Computed values

formula	symmetry	system	theory	remark	result
ordered Hf0.5Ti0.5Au	C2/m	-	HISS	-	calculated bandgap energy 0.00 eV
Fe4PtNi	P2/m	-	r2SCAN	-	DOS within ~0.4 eV of EF 0.682 states/eV per atom; spin polarization near EF -59.24 %; largest local spin magnetic moment μ_spin 2.901 μB
TlSbSe2	P1	substitutional arsenic impurity at the selenium site (As(Se)) (site 2 of 4), site fraction 1/24	PBEsol	doubtful	substitution energy E_sub 1.47 eV
HfTa2Nb3N6	P-6m2	substitutional sulfur impurity at the nitrogen site (S(N)) (next to 6 Nb), site fraction 1/24	r2SCAN	-	substitution energy E_sub 3.21 eV
CsSnSbBr6	P312	-	PET-OMAD-S (machine-learned potential)	-	E_form -1.06 eV atom⁻¹
CsNa5Bi2	P3m1	(11-20) surface, 5.4 Å film	PBEsol	-	electron affinity (EA) 2.41 eV
CdSiPAs	Cc	-	HSE06	-	calculated bandgap energy 1.83 eV
TaW4S8Se2	Cm	-	HSE06+D3(BJ)	-	DOS within ~0.4 eV of EF 0.173 states/eV per atom
TaMo3Se6Te2	P-6m2	-	r2SCAN+rVV10	-	E_form -0.61 eV atom⁻¹
Ag2Sn	I4/mmm	(100) surface, 9.1 Å film	LDA	doubtful: it includes the strain energy of another functional's geometry	specific surface energy 0.86 J m⁻²
HfTiCu	P4/mmm	(1 1 0) surface, 8.6 Å thick film	PBEsol	-	DOS within ~0.2 eV of EF 1.312 states/eV per atom
Ni8In3AuZn4	Immm	-	PBEsol	-	DOS within ~0.4 eV of EF 0.469 states/eV per atom
fergusonite GdNbO4	-	substitutional rhenium impurity at the niobium site (Re(Nb)), site fraction 1/4	PBEsol	-	lattice parameter a 6.983 angstrom; unit-cell edge length b 11.01 angstrom; c-axis lattice parameter 5.062 angstrom; ⟨dNN⟩ (dopant site, 4-fold coordination) 1.888 angstrom; ΔV/V (per-atom volumes) -0.558 %
Cs2ThI6	P-3m1	(10-10) surface, 21.7 Å thick film	HSE06	-	calculated minimum vertical band gap 4.134 eV
Zr2AuC	Cmcm	-	PET-OMat-S (machine-learned potential)	without LO-TO splitting	top zone-centre optical mode 555 cm-1
In4GaAsSb4	Imm2	(0 1 0) surface, 9.0 Å thick film	LDA	-	electron affinity (EA) 4.21 eV